Compound; Symmetry; Case; experiment; Functional; Remark; Result
lanthanum scandate; I4/mcm, No. 140; -; LaScO3 (perovskite, Pnma): density 5.786 g/cm³ (from unit-cell volume); DFT-PBEsol; -; "lattice constant a 5.651 Å; lattice constant c 8.102 Å; density 5.953 g/cm³; mean distance to the nearest neighbour 2.137 Å; shortest distance from La to its first shell of neighbours 2.466 Å; longest distance from La to its first shell of neighbours 2.466 Å"
CrFe2; Fmmm, No. 69; +1% (001) biaxial strain; -; DFT-PBEsol; -; "lattice constant a 2.888 Å; lattice constant b 3.907 Å; lattice constant c 11.68 Å; density 8.248 g/cm³; mean distance to the nearest neighbour 2.420 Å; shortest distance from Cr to its first shell of neighbours 2.420 Å"
WMo7N8; P-6m2; -; -; MACE-MPA-0 (machine-learned potential); -; energy of formation -0.4 eV per atom
Lu2InGaO6; P-6m2; -; -; DFT-PBEsol; -; hole mass (harmonic mean over directions) 1.217 m_e
Ge5Si2C3; R3m, No. 160; +3.6% [0001]/[11-20] shear strain; -; DFT-PBE; -; "density of states within about 0.2 eV of the Fermi level 0.184 states/eV per atom; energy relative to the unstrained cell 2.659 meV/atom; shear stress 1.423 GPa"
α-PbO2-type tin dioxide; -; uniaxial strain ∥ [100]: -1.5%; -; rigid-ion Morse (force field); -; "energy relative to the unstrained cell 1.514 meV/atom; uniaxial stress, positive in tension -2.695 GPa"
ScTaS2; P-3m1, No. 164; -; -; SevenNet-l3i5 (machine-learned potential); -; energy of formation -1.1 eV per atom
Mn2ZrTiO6; R3; +0.75% biaxial strain in the (0001) plane; -; rigid-ion Morse (force field); -; volume 12 Å³ per atom
In2Al2BAs5; Cm, No. 8; -1% (001) biaxial strain; -; DFT-PBEsol; -; calculated smallest direct gap 0.348 eV
VN; P63/mmc; started as NiAs type; VN (Fm-3m): formation enthalpy -217.2 kJ/mol (298 K); DFT (r2SCAN); doubtful: it includes the strain energy of another functional's geometry; energy of formation -1.2 eV per atom
AuCu3-type Pd3Mg; -; -; -; DFT-PBE; -; lowest optical phonon at the zone centre (negative if imaginary) 128.8 cm⁻¹
alpha-Sr2CrO4; I4/mmm, No. 139; -; -; DFT-PBE; -; "density of states within about 0.2 eV of the Fermi level 0.398 states/eV per atom; spin polarisation near the Fermi level 98.85 %; largest spin moment on one atom 1.801 μB"